DFT results

La2PtSe (space group P63/mmc), (11-20) facet, 6.2 Å thick layer | PBEsol | ionization potential: 2.9 eV
Zn2SeTe (space group P3m1), Sb substituting for Zn (next to 1 Se and 3 Te), 1 in 18 | PBEsol (remark: doubtful) | substitution energy: 2.8 eV
CrRh6Sn (space group P4/mmm) | r2SCAN | density of states within about 0.4 eV of the Fermi level: 0.866 states/eV per atom | spin polarisation near the Fermi level: 20.50 % | largest spin moment on one atom: 2.337 μB
Chevrel phase CeMo6S8, Cr_Mo, substituted fraction x = 1/12 | PBEsol | substitution energy: 0.3 eV
AgZn2AlTe4 (space group I-42m) | r2SCAN | lattice constant a: 6.231 Å | lattice constant c: 12.20 Å
CaMg6Cu6 (space group P6/mmm), V_Cu^{0}, supercell size: 39 atoms, reference: pure elements | PET-MAD-S 1.6 (machine-learned potential) | defect formation energy: 1.0 eV
NbMoN (space group P4/nmm), (100) facet, 12.3 Å thick layer | PBEsol | work function: 3.9 eV
Ti4RhAg (space group P4/mmm), (110) facet, 8.5 Å thick layer | r2SCAN | surface energy: 2.1 J/m²
Co8Si (space group I4/mmm), (110) surface, 20.8 Å film | r2SCAN | net moment: 1.6 μB per atom
Y5Ir2 (space group C2/c), (001) facet, 10.6 Å thick layer | HSE06 | density of states within about 0.2 eV of the Fermi level: 0.745 states/eV per atom
LiSnBr3 (space group Cmc21), two-dimensional crystal, 2 monolayers | rev-vdW-DF2 | mean electron mass: 0.55 electron masses
MgAu8Al2 (space group C2/m), (001) surface, 12.4 Å film | HSE06 | computed band gap: 0.0 eV